According to r2SCAN, Y2ThSiON4(101) surface in I4/mcm, tetragonal (remark: may be polar) has a surface energy of 2.54 J/m².